First-principles data

CaMgSi2O6 (calcium magnesium disilicate) (C2/c), self-localized hole / DFT (r2SCAN) / trapping energy E_trap 1.01 eV / trap level above the valence band edge 2.41 eV / lattice deformation energy 1.40 eV / hopping barrier 0.35 eV
barium strontium oxide BaSrO2 (R-3m), small electron polaron / DFT (r2SCAN) (remark: no self-trapped carrier was found) / trapping energy E_trap 0.00 eV
Ge3Sb2O9 (P6_3/m), self-localized hole / r2SCAN+rVV10 / trapping energy E_trap 0.10 eV / trap level above the valence band edge 0.77 eV / lattice deformation energy 0.67 eV
Ba2BN2F (Pnma), self-trapped hole / DFT (r2SCAN) / trapping energy E_trap 0.30 eV / trap level above the valence band edge 0.93 eV / lattice deformation energy 0.63 eV / hopping barrier 0.11 eV
Zr(PO4)F (C2/c), self-localized hole / DFT (r2SCAN) / trapping energy E_trap 0.98 eV / trap level above the valence band edge 2.55 eV / lattice deformation energy 1.57 eV / hopping barrier 0.19 eV
klebelsbergite (Sb4O4(SO4)(OH)2), self-localized hole / DFT (r2SCAN) / trapping energy E_trap 0.54 eV / trap level above the valence band edge 1.66 eV / lattice deformation energy 1.12 eV / hopping barrier 0.17 eV
Sb4(P2Se6)3 (P2_1/c), small electron polaron / r2SCAN+rVV10 / trapping energy E_trap 0.09 eV / level position below the CBM 0.42 eV / lattice deformation energy 0.33 eV
bismuth magnesium oxide Bi2MgO4 (C2/m), self-localized hole / DFT (r2SCAN) / trapping energy E_trap 0.36 eV / trap level above the valence band edge 1.22 eV / lattice deformation energy 0.86 eV
C10H8Dy2N4O14S (C2/c), self-localized hole / r2SCAN+rVV10 / trapping energy E_trap 0.93 eV / trap level above the valence band edge 2.58 eV / lattice deformation energy 1.65 eV
baddeleyite-type TiO2 (P21/c), self-trapped hole / DFT (r2SCAN) / trapping energy E_trap 0.06 eV / trap level above the valence band edge 0.60 eV / lattice deformation energy 0.54 eV
strontium nickel fluoride SrNiF6 (R-3m), small electron polaron / DFT (r2SCAN) / trapping energy E_trap 1.05 eV / level position below the CBM 2.18 eV / lattice deformation energy 1.13 eV / hopping barrier 0.33 eV
BaCaMgSbP (Cmc2_1), self-localized hole / r2SCAN+rVV10 (remark: no self-trapped carrier was found) / trapping energy E_trap 0.00 eV